DFT results

formula; symmetry; method; V/N [Å3/atom]
WZr2Ge6; C222; r2SCAN+SOC; 16.9